Calculated properties

Ag₂MnSiS₃Se in Cm by DFT-HSE06 => crystal density 4.358 g/cm3, average distance from each atom to its closest neighbor 2.300 Å, lattice parameter a 7.881 Å, cell length b 7.766 Å, c-axis length 7.081 Å, lattice parameter β (conventional cell) 123.6 deg
gold copper vanadium selenide (AuCu₂VSe₄) in P4̄2m by DFT-PBEsol => C13 21.56 GPa, C33 80.81 GPa, C44 15.96 GPa, Hill-averaged Poisson ratio 0.279, longitudinal sound velocity v_l (polycrystalline) 3.242 km/s, polycrystalline shear wave velocity 1.794 km/s
ordered In₀.₂₅Al₀.₇₅Sb₀.₅As₀.₅ in Cm, biaxial ε_∥ = +0.8%, (010) plane by TASK => calculated energy band gap 1.12 eV
ZnGePAs in I2₁2₁2₁ by PET-OMAD-S (machine-learned potential) => volume 21.0 A^3/atom
Cu₃Ni intermetallic in Fm3̄m by DFT-PBEsol => density of states within about 0.2 eV of the Fermi energy 0.407 states/eV per atom, mean carrier speed at the Fermi energy 5.947 10⁵ m/s
magnesium nickel oxide (MgNiO₂) in I4₁/amd, (001) biaxial strain, ε_∥ = +2%, ε_⊥ = 0 by rigid-ion Morse (force field) (remark: not the ground state) => E(ε) − E(0) 9.164 meV atom⁻¹, average in-plane stress (tensile positive) 7.357 GPa
BaMgAg intermetallic in P4/nmm by DFT-HSE06 => density of states within about 0.4 eV of the Fermi energy 0.680 states/eV per atom, maximum phonon frequency at Γ (simulation cell) 189.7 cm⁻¹
ordered Si₀.₂₅Ge₀.₇₅O₂ in P4̄, biaxial ε_∥ = +1.2%, (001) plane by DFT-r2SCAN (remark: without LO-TO splitting) => highest optical phonon frequency at Γ 1045 cm⁻¹
Au₃Cu intermetallic in Pmm2 by DFT-HSE06 => density of states within about 0.2 eV of the Fermi energy 0.238 states/eV per atom, mean carrier speed at the Fermi energy 12.04 10⁵ m/s
rhombohedral GeTe, (0001) biaxial strain, ε_∥ = +1%, ε_⊥ = 0 by DFT-HSE06 => calculated smallest direct gap 1.110 eV
Cr2MoVN4 in P3m1, +1.6% biaxial strain in the (0001) plane by DFT-r2SCAN => volume 8.9 A^3/atom
Cd₃S₂Te in Cmc2₁ by PET-OMAD-S (machine-learned potential) => volume 27.5 A^3/atom
Pd₃Cu₅ intermetallic in Cmmm, under uniaxial strain of +1.6% in the [001] direction by MEAM (force field) => E(ε) − E(0) 0.706 meV atom⁻¹, axial stress under uniaxial loading (tensile positive) 1.163 GPa
Li₃PTeSe₃ in Cm, biaxial ε_∥ = +1.5%, (100) plane by DFT-r2SCAN => volume 25.1 A^3/atom
ordered PbS₀.₄Se₀.₆ in I4/mmm by mBEEF => electron band mass 0.17 m₀
CaPd₂Au₄ intermetallic in I4/mmm by DFT-r2SCAN => crystal density 13.33 g/cm3, average distance from each atom to its closest neighbor 2.781 Å, lattice parameter a 6.933 Å, c-axis length 5.396 Å, average distance from the Ca site to its 20 nearest neighbors 3.411 Å
gold lanthanum oxide (AuLaO₂) in R3̄m by MS2 => volume 19.1 A^3/atom
Ga₂Al₂N₃Sb in C2 by DFT-HSE06 => volume 14.2 A^3/atom
Cs₂BrIF₂ in I4mm by DFT-PBEsol => volume 31.7 A^3/atom
B5N2P2As in I-4m2, -3% uniaxial strain along [001] by GFN1-xTB (tight binding) => E(ε) − E(0) 9.153 meV atom⁻¹, axial stress under uniaxial loading (tensile positive) -9.839 GPa
AgPN₂ in I4̄2d, 8 GPa by PET-OMAD-S (machine-learned potential) => volume 10.5 A^3/atom
lutetium tungsten oxide (LuWO₄) in P2/c by DFT-r2SCAN => shortest Lu nearest-neighbour distance 2.223 Å, maximum first-shell Lu–neighbour separation r_max 2.289 Å
NaAlSe2 in C2 by LMBJ (remark: doubtful: the run may have ended in a false, metastable or unconverged electronic or spin state) => hole effective mass (harmonic mean over directions) 2.165 m₀
HfSi2C3 in Imm2 by PET-OMat-S (machine-learned potential) => volume 12.2 A^3/atom